crystal, symmetry, theory, electronic DOS in a window of about ±0.4 eV centered on the Fermi energy [states/eV per atom], max. Γ phonon freq. (computed cell) [cm-1], mixing energy relative to Ta4Pt and Ta4Pd in the I4/m structure [meV/atom]
Ta8PdPt, P-1, HSE06, 0.636, 191.8, -1.731